{"compound": "WNbHf₂C₄", "space_group": "C2/m, monoclinic", "system": "(010)-oriented surface, 4.7 Å film", "method": "GGA-PBEsol", "work function [eV]": 3.94}
{"compound": "ordered BeSe₀.₂₅Te₀.₇₅", "space_group": "P4̄m2, tetragonal", "system": "S incorporated on the Te sublattice (site 1 of 2), 1 in 24", "method": "HSE06 hybrid DFT", "calculated widest gap near the Fermi level [eV]": 2.627, "calculated gap between filled and empty levels [eV]": 2.627}